DFT results

| formula | symmetry | method | magnetisation [T] |
|---|---|---|---|
| CuMg2F6 | Cmce | r²SCAN+U | 0.12 |